DFT results

crystal & system & functional & remark & result \\
\hline
CH₃CH₂OH* → CH₃CH₂O* + H* step on an Rh(111) slab with 2.5 Me-amd per nm² already adsorbed & 1.57 nm² cell, Me-amd: N,N'-dimethylacetamidinate & harmonic transition-state theory on r²SCAN+rVV10//rev-vdW-DF2 & the same calculation in rev-vdW-DF2 missed its lab check on clean surfaces' barriers; the slab's lower magnetic state isn't used & log10 of the forward rate constant in s⁻¹ (200 °C) 6.8; log10 of the forward rate constant in s⁻¹ (300 °C) 7.7; log10 of the forward rate constant in s⁻¹ (400 °C) 8.4; log10 of the backward rate constant in s⁻¹ (300 °C, per site at unit coverages) 5.1 \\
reaction Ir(CH₂CHCH₂)₃* + O* → Ir(CH₂CHCH₂)₂(CH₂CHCH)* + OH* on the Ir(100) surface & - & harmonic transition-state theory on RPBE//rev-vdW-DF2 & a lower path, on which other bonds change too, may exist & log10 of the forward rate constant in s⁻¹ (200 °C, per site at unit coverages) 8.8; log10 of the forward rate constant in s⁻¹ (300 °C, per site at unit coverages) 9.5; log10 of the forward rate constant in s⁻¹ (400 °C, per site at unit coverages) 10.0; log10 of the backward rate constant in s⁻¹ (300 °C, per site at unit coverages) -13.8 \\